Computed values

amorphous HfO2 with adsorbed O-Ru(C6H6)(chd·H)* (OH density 6.7 per nm²) from the addition of Ru(C6H6)(chd) to O-H* with no gas-phase byproduct, reaction Ru(C6H6)(chd·H)* + H2 → RuH(C6H6)(chd·H)* + H* (with that H on an atom that held the fragment), cell footprint 1.19 nm²; HSE06-D3(BJ)//r²SCAN+rVV10 (remark: not checked against measurements; one patch of a glass that a learned potential made); ΔE_rxn (separated reactants → adsorbed products) 0.32 eV
clean (100) surface of TiN, reaction [C6H6O3P]* + Ru(tmm)(CO)3 → [C6H6O3P]Ru(tmm)(CO)2* + CO (Ru(tmm)(CO)3 = tricarbonyl(trimethylenemethane)ruthenium) at a full inhibitor layer of phenylphosphonic acid (bound by PhPO3H2 → PC6H6O3* + ½ H2; 4.5 per nm²), less one molecule per cell,, A = 1.78 nm², P = 10 Pa; transition-state theory on rev-vdW-DF2//r²SCAN+rVV10 (remark: not checked against measurements; a higher saddle may lie on the way; with estimated vibrations); log10 of the net rate per site in s⁻¹ at 150 °C, ignoring competing reactions -33.6; log10 of the net rate per site in s⁻¹ at 250 °C, ignoring competing reactions -27.6; log10 of the net rate per site in s⁻¹ at 350 °C, ignoring competing reactions -23.6